Simulation summary

* ordered Si₀.₃₇₅Ge₀.₆₂₅ [P4̄3m]: LDA polycrystalline shear modulus in the Voigt-Reuss-Hill approximation 60.73 GPa, Hill-averaged Young's modulus 146.3 GPa, enthalpy of mixing ΔH_mix with respect to pure Fd3̄m silicon and Fd3̄m germanium 16.44 meV per atom, VRH Poisson's ratio 0.205, calculated Vickers hardness (empirical relation) 9.170 GPa, longitudinal acoustic velocity (polycrystalline average) 6.065 km/s
* PdTa₂S₃Se₃ [Cm], two-dimensional crystal, 1-layer slab: PBE+D3(BJ) density of states within about 0.2 eV of the Fermi energy 0.144 states/eV per atom
* red copper oxide [Pn3̄m], (111)-oriented surface, 7.3 Å thin film: PBEsol mean distance to the closest neighbouring atom 1.826 Å, extent of the slab's atomic coordinates along the surface normal 6.135 Å, shortest interatomic distance 1.809 Å
* ordered Ga₀.₅Al₀.₅P₀.₇₅As₀.₂₅ [R3m], neutral Al antisite on the Ga site (Al_Ga) (next to 4 P), cell size N_atoms = 32: PBEsol mean radial shift ⟨Δr⟩ of the defect's first neighbours (negative if inward) 0.003 Å, largest atomic shift in the host crystal 0.005 Å